DFT results

Cl$_{4}$ORuTl, $\mathrm{Se_{Cl}}$ defect in a sheet, substitution level 1/16 by hybrid DFT (HSE06) (remark: doubtful: it includes the strain energy of another functional's geometry) => ΔE$_{sub}$ 0.73 eV
Al$_{2}$C$_{2}$Mo$_{3}$Nb (space group P3m1), $\mathrm{Sn_{Al}}$ defect (next to 6 Al, 3 Mo and 3 Nb), substitution level 1/8 by vdW-DF (remark: doubtful: it includes the strain energy of another functional's geometry) => ΔE$_{sub}$ 1.22 eV
ordered HfS$_{0.5}$Te$_{1.5}$ (space group Pm), $\mathrm{Sb_{Te}}$ defect (site 2 of 3), substitution level 1/12 by DFT (r2SCAN) (remark: doubtful: it includes the strain energy of another functional's geometry) => ΔE$_{sub}$ 1.71 eV
CaIr$_{2}$Si$_{2}$Sr (space group P4mm), $\mathrm{Co_{Ir}}$ defect, substitution level 1/8 by DFT (r2SCAN) => ΔE$_{sub}$ 1.16 eV
hexagonal perovskite barium nickel trioxide, zinc incorporated on the nickel sublattice (Zn_Ni), 1 out of 6 by hybrid DFT (HSE06) => ΔE$_{sub}$ 2.69 eV
Al$_{2}$C$_{4}$Ta$_{5}$Ti (space group P3m1), $\mathrm{Ga_{Al}}$ defect (next to 6 Al and 6 Ta), substitution level 1/8 by DFT (r2SCAN) => ΔE$_{sub}$ 0.11 eV
SiGe (space group Pmmn), Bi substituting for Si, 1 in 16 by PET-MAD-S 1.6 (machine-learned potential) => ΔE$_{sub}$ 1.33 eV
Al$_{3}$As$_{6}$B$_{2}$In (space group P1), $\mathrm{Ga_{B}}$ defect (site 1 of 2), substitution level 1/8 by DFT (LDA) (remark: doubtful: it includes the strain energy of another functional's geometry) => ΔE$_{sub}$ -2.26 eV
B2 MnPd, $\mathrm{Si_{Pd}}$ defect, substitution level 1/16 by BEEF-vdW (remark: doubtful: it includes the strain energy of another functional's geometry) => ΔE$_{sub}$ 0.77 eV
Ga2AlP3 (space group Pm), Si substituting for Al (site 1 of 2), 1 in 4 by PET-OMAD-S (machine-learned potential) => ΔE$_{sub}$ 0.82 eV
Al$_{3}$Cu$_{2}$La (space group P6/mmm), $\mathrm{Co_{Cu}}$ defect, substitution level 1/18 by DFT-PBEsol => ΔE$_{sub}$ -0.02 eV
Ba$_{3}$F$_{3}$N (space group P2$_{1}$/m), $\mathrm{As_{N}}$ defect, substitution level 1/4 by MS1 (remark: doubtful: it includes the strain energy of another functional's geometry) => ΔE$_{sub}$ -0.56 eV
B$_{2}$Ta$_{3}$ (space group P4/mbm), $\mathrm{Ca_{Ta}}$ defect (12-fold site), substitution level 1/18 by DFT (r2SCAN) => ΔE$_{sub}$ 4.58 eV
Ag2Sn3Se8 (space group C2/m), Al substituting for Sn (site 2 of 2), 1 in 6 by DFT (LDA) (remark: doubtful: it includes the strain energy of another functional's geometry) => ΔE$_{sub}$ -0.81 eV
Cu$_{2}$O$_{2}$Sr (space group I4$_{1}$/amd), $\mathrm{Zn_{Cu}}$ defect, substitution level 1/12 by SevenNet-0 (machine-learned potential) => ΔE$_{sub}$ -0.60 eV
Bi$_{3}$InS$_{6}$ (space group Cmc2$_{1}$), $\mathrm{Se_{S}}$ defect (site 1 of 4), substitution level 1/24 by N12 (remark: doubtful: it includes the strain energy of another functional's geometry) => ΔE$_{sub}$ 0.04 eV
antiferrodistortive O$_{3}$SrTi, $\mathrm{Sc_{Ti}}$ defect, substitution level 1/8 by DFT-PBEsol => ΔE$_{sub}$ 1.77 eV
β-Al2TiO5 (space group Cmcm), Se substituting for O (next to 2 Al and 1 Ti), 1 in 30 by DFT (LDA) (remark: doubtful: it includes the strain energy of another functional's geometry) => ΔE$_{sub}$ 6.61 eV
In2AlBP4 (space group Amm2), Ga substituting for Al, 1 in 4 by r²SCAN+SOC => ΔE$_{sub}$ 0.47 eV
Ti6IrBi (space group Pm-3), Ni substituting for Ir, 1 in 4 by PET-OMat-S (machine-learned potential) => ΔE$_{sub}$ 1.62 eV
Ba$_{2}$LaO$_{9}$Ti$_{3}$ (space group P2/m), $\mathrm{Hf_{Ti}}$ defect (site 2 of 2), substitution level 1/6 by r²SCAN+D3(BJ) => ΔE$_{sub}$ -0.50 eV
Ga$_{5}$InP$_{6}$ (space group R3), $\mathrm{Cd_{In}}$ defect, substitution level 1/4 by DFT-PBEsol (remark: doubtful) => ΔE$_{sub}$ 0.89 eV
Sc$_{6}$Se$_{5}$Sn (space group C2/m), $\mathrm{Al_{Sc}}$ defect (site 1 of 2), substitution level 1/24 by hybrid DFT (HSE06) (remark: doubtful: it includes the strain energy of another functional's geometry) => ΔE$_{sub}$ 2.39 eV
trirutile Bi$_{2}$MgO$_{6}$, $\mathrm{Pb_{Bi}}$ defect, substitution level 1/8 by DFT-PBEsol => ΔE$_{sub}$ 1.66 eV
Cu$_{3}$SbSe$_{4}$ (space group I-42m), $\mathrm{Bi_{Cu}}$ defect (site 2 of 2), substitution level 1/24 by WC (remark: doubtful: it includes the strain energy of another functional's geometry) => ΔE$_{sub}$ 0.51 eV
In$_{4}$Pd$_{5}$Pt$_{4}$ (space group P-1), $\mathrm{Ga_{In}}$ defect, substitution level 1/8 by DFT-PBEsol => ΔE$_{sub}$ -0.18 eV
Ag$_{4}$Te$_{4}$Ti (space group I-42m), $\mathrm{Bi_{Ti}}$ defect, substitution level 1/4 by hybrid DFT (HSE06) (remark: doubtful: it includes the strain energy of another functional's geometry) => ΔE$_{sub}$ 3.44 eV
Cd3Zn3S5Se (space group P1), Li substituting for Zn (site 1 of 3), 1 in 6 by DFT (LDA) (remark: doubtful: it includes the strain energy of another functional's geometry) => ΔE$_{sub}$ -0.09 eV
As$_{2}$Ga$_{4}$NSb (space group I-4), $\mathrm{P_{N}}$ defect, substitution level 1/4 by hybrid DFT (HSE06) (remark: doubtful: it includes the strain energy of another functional's geometry) => ΔE$_{sub}$ -0.72 eV
Al$_{5}$Rh$_{2}$ (space group P6$_{3}$/mmc), $\mathrm{Mg_{Rh}}$ defect (12-fold site), substitution level 1/8 by DFT (r2SCAN) => ΔE$_{sub}$ 4.11 eV
2H-S$_{2}$Ta (space group P6$_{3}$/mmc), $\mathrm{Sn_{Ta}}$ defect, substitution level 1/8 by HSE06+D3(BJ) => ΔE$_{sub}$ 4.10 eV
AgZn7Ga4 (space group P-3m1), Mg substituting for Ag, 1 in 4 by DFT (r2SCAN) => ΔE$_{sub}$ -0.16 eV